{"compound": "Ta3GeC2", "space_group": "P63/mmc", "method": "DFT (r2SCAN)", "EFG tensor eigenvalue V_zz for Ge [×10²¹ V/m²]": -14.8, "η_Q(Ge)": 0.00, "magnitude of C_Q(Ge) [MHz]": 70.0, "highest pure quadrupole resonance frequency of germanium [MHz]": 11.7, "EFG tensor eigenvalue V_zz for C [×10²¹ V/m²]": -0.01}
{"compound": "RbTl2Br4", "space_group": "P2/m", "method": "r2SCAN+rVV10", "EFG tensor eigenvalue V_zz for Rb [×10²¹ V/m²]": -2.89, "η_Q(Rb)": 0.42, "magnitude of C_Q(Rb) [MHz]": 9.34, "highest pure quadrupole resonance frequency of rubidium [MHz]": 4.81}
{"compound": "La3SbAs", "space_group": "Pnma", "method": "r2SCAN+rVV10", "EFG tensor eigenvalue V_zz for Sb [×10²¹ V/m²]": 4.40, "η_Q(Sb)": 0.49, "magnitude of C_Q(Sb) [MHz]": 57.8, "highest pure quadrupole resonance frequency of antimony [MHz]": 16.6, "EFG tensor eigenvalue V_zz for As [×10²¹ V/m²]": 4.32, "η_Q(As)": 0.13}
{"compound": "orthorhombic HfTi₄N₆", "space_group": "Cmcm", "method": "DFT (r2SCAN)", "EFG tensor eigenvalue V_zz for Hf [×10²¹ V/m²]": 36.6, "η_Q(Hf)": 0.87, "magnitude of C_Q(Hf) [MHz]": 2979, "highest pure quadrupole resonance frequency of hafnium [MHz]": 587}
{"compound": "Ca2HfSnO6", "space_group": "P21/c", "method": "DFT (r2SCAN)", "EFG tensor eigenvalue V_zz for Ca [×10²¹ V/m²]": -2.52, "η_Q(Ca)": 0.21, "magnitude of C_Q(Ca) [MHz]": 2.48, "highest pure quadrupole resonance frequency of calcium [MHz]": 0.530, "EFG tensor eigenvalue V_zz for Hf [×10²¹ V/m²]": 4.54, "η_Q(Hf)": 0.67}
{"compound": "rhombohedral Zr₃NbSe₈", "space_group": "R-3m", "method": "r2SCAN+rVV10", "EFG tensor eigenvalue V_zz for Zr [×10²¹ V/m²]": -3.41, "η_Q(Zr)": 0.58, "magnitude of C_Q(Zr) [MHz]": 14.5, "highest pure quadrupole resonance frequency of zirconium [MHz]": 4.12, "EFG tensor eigenvalue V_zz for Nb [×10²¹ V/m²]": -4.22, "η_Q(Nb)": 0.00}
{"compound": "monoclinic ScPtSi₃", "space_group": "P2/m", "method": "DFT (r2SCAN)", "EFG tensor eigenvalue V_zz for Sc [×10²¹ V/m²]": 0.84, "η_Q(Sc)": 0.31, "magnitude of C_Q(Sc) [MHz]": 4.44, "highest pure quadrupole resonance frequency of scandium [MHz]": 0.943}
{"compound": "orthorhombic Rb₂PbBr₄", "space_group": "Pbam", "method": "r2SCAN+rVV10", "EFG tensor eigenvalue V_zz for Rb [×10²¹ V/m²]": -2.48, "η_Q(Rb)": 0.88, "magnitude of C_Q(Rb) [MHz]": 8.02, "highest pure quadrupole resonance frequency of rubidium [MHz]": 4.50, "EFG tensor eigenvalue V_zz for Pb [×10²¹ V/m²]": -14.5, "η_Q(Pb)": 0.65}